First-principles data

r²SCAN+rVV10 run on uncovered (111) face of CoSi2 with a terminal silicon–cobalt–silicon trilayer, Br atom (bonded to Ti; one of 2 alike) of intact adsorbed TiBr4, θ = 0.91 nm⁻² (remark: partly dissociated, with a bond stretched by over 18%; at best metastable, as a reacted form is lower) finished: r(Br-Ti) = 2.36 Å, Δz above the uppermost heavy atom of the adsorbate-free surface = 3.2 Å